rev-vdW-DF2 gives an ordered monolayer of the silanetriol C10H7F17O3Si (O-H* + R-Si(OH)3 → O-Si(OH)2R* + H2O, R = 1H,1H,2H,2H-perfluorodecyl) on hydroxylated α-Al2O3(0001) surface with 15.3 bridging OH groups per nm² (areal density 2.56 nm⁻², 1-molecule supercell) (remark: not checked against measurements; the silanes aren't cross-linked) a reaction energy per molecule (from the uncoated surface and the gas, negative if favourable) of -1.00 eV and a reaction energy per area (from the uncoated surface and the gas, negative if favourable) of -2.6 eV/nm².

BEEF-vdW on rev-vdW-DF2 geometries predicts that an ordered monolayer of the phosphonic acid C11H23O3P (R-PO(OH)2 → RPO3H* + ½ H2, R = undec-10-enyl) on (111) face of bare copper (areal density 4.55 nm⁻², 1-molecule supercell) (remark: not checked against measurements) has a reaction energy per molecule (from the uncoated surface and the gas, negative if favourable) of -1.42 eV and a work function of the uncoated surface of 4.98 eV.

optB88-vdW on rev-vdW-DF2 geometries predicts that an ordered monolayer of the amine C12H27N (R-NH2 → RNH2*, R = dodecyl) on (0001) face of bare ruthenium (areal density 5.29 nm⁻², 1-molecule supercell) (remark: not checked against measurements) has a reaction energy per molecule (from the uncoated surface and the gas, negative if favourable) of -2.29 eV.

rev-vdW-DF2 gives an ordered monolayer of the thiol C11H24S (R-SH → RS* + H*, R = undecyl, H* on a surface anion) on bare anatase TiO2(101) (3.45 molecules per nm², 2 per cell) (remark: not checked against measurements; protons moved, so the layer isn't quite the equation's product) a reaction energy per molecule (from the uncoated surface and the gas, negative if favourable) of -1.56 eV and a reaction energy per area (from the uncoated surface and the gas, negative if favourable) of -5.4 eV/nm².

rev-vdW-DF2 gives an ordered monolayer of the carboxylic acid C13H26O2 (R-COOH → RCOO* + H*, R = dodecyl, H* on a surface anion) on clean Cu2O(111) surface (areal density 3.23 nm⁻², 1-molecule supercell) (remark: not checked against measurements; a non-stoichiometric surface may be more stable; protons moved, so the layer isn't quite the equation's product; includes a rearrangement of the surface) a reaction energy per molecule (from the uncoated surface and the gas, negative if favourable) of -2.41 eV and a reaction energy per area (from the uncoated surface and the gas, negative if favourable) of -7.8 eV/nm².

optB88-vdW on rev-vdW-DF2 geometries gives an ordered monolayer of the phosphonic acid C12H24F3O3P (R-PO(OH)2 → RPO3H* + H*, R = 12,12,12-trifluorododecyl, H* on a surface anion) on bare (001) surface of the monoclinic polymorph of WO3 (areal density 1.84 nm⁻², 1-molecule supercell) (remark: not checked against measurements; protons moved, so the layer isn't quite the equation's product) a reaction energy per molecule (from the uncoated surface and the gas, negative if favourable) of -3.41 eV.

BEEF-vdW on rev-vdW-DF2 geometries gives an ordered monolayer of the alkyne C10H18 (R-C≡CH → RCC* + ½ H2, R = octyl) on (110) face of bare molybdenum (areal density 4.77 nm⁻², 1-molecule supercell) (remark: not checked against measurements) a reaction energy per molecule (from the uncoated surface and the gas, negative if favourable) of -3.35 eV and a work function of the uncoated surface of 4.79 eV.

rev-vdW-DF2 gives an ordered monolayer of the sulfonic acid C10H5F17O3S (R-SO3H → RSO3* + ½ H2, R = 1H,1H,2H,2H-perfluorodecyl) on (110) face of bare tungsten (areal density 3.54 nm⁻², 1-molecule supercell) (remark: not checked against measurements) a reaction energy per molecule (from the uncoated surface and the gas, negative if favourable) of -3.03 eV, a reaction energy per area (from the uncoated surface and the gas, negative if favourable) of -10.7 eV/nm² and a work function of the uncoated surface of 5.07 eV.

rev-vdW-DF2 gives an ordered monolayer of the aminosilane C15H35NSi (O-H* + R-SiMe2(NMe2) → O-SiMe2R* + HNMe2, R = undecyl) on silanol-terminated alpha-quartz SiO2(0001) (9.7 OH nm⁻², all geminal) (areal density 1.95 nm⁻², 2-molecule supercell) (remark: not checked against measurements) a reaction energy per molecule (from the uncoated surface and the gas, negative if favourable) of -1.22 eV and a reaction energy per area (from the uncoated surface and the gas, negative if favourable) of -2.4 eV/nm².

rev-vdW-DF2 predicts that an ordered monolayer of the thiol C10H5F17S (R-SH → RS* + ½ H2, R = 1H,1H,2H,2H-perfluorodecyl) on clean TiN(100) surface (areal density 2.8 nm⁻², 1-molecule supercell) (remark: not checked against measurements) has a reaction energy per molecule (from the uncoated surface and the gas, negative if favourable) of -1.87 eV, a reaction energy per area (from the uncoated surface and the gas, negative if favourable) of -5.2 eV/nm² and a work function of the uncoated surface of 3.20 eV.

optB88-vdW on rev-vdW-DF2 geometries gives an ordered monolayer of the thiol C2H6S (R-SH → RS* + ½ H2, R = ethyl) on (111) face of bare nickel (areal density 5.5 nm⁻², 2-molecule supercell) (remark: not checked against measurements) a reaction energy per molecule (from the uncoated surface and the gas, negative if favourable) of -1.76 eV.

rev-vdW-DF2 gives an ordered monolayer of the thiol C11H22S (R-SH → RS* + H*, R = undec-10-enyl, H* on a surface anion) on bare (-111) surface of the monoclinic polymorph of HfO2 (areal density 2.29 nm⁻², 1-molecule supercell) (remark: not checked against measurements) a reaction energy per molecule (from the uncoated surface and the gas, negative if favourable) of -2.38 eV and a reaction energy per area (from the uncoated surface and the gas, negative if favourable) of -5.5 eV/nm².